First-principles data

K2NpSnSe4 in P2/m / r²SCAN+rVV10 / avg. Bader charge (K): 0.80 e / avg. Bader charge (Np): 1.89 e / avg. Bader charge (Sn): 0.98 e / avg. Bader charge (Se): -1.11 e
Sc4RhPt2Zn in R-3m, #166 / r²SCAN / avg. Bader charge (Sc): 1.62 e / avg. Bader charge (Rh): -1.47 e / avg. Bader charge (Pt): -2.14 e / avg. Bader charge (Zn): -0.73 e